PtAlF6 [C2/m] / r²SCAN (remark: doubtful: the average over energy may be far from the value at the Fermi level itself, and can even change the other way) / average DOS within approximately ±0.2 eV of the Fermi level 0.682 states/eV per atom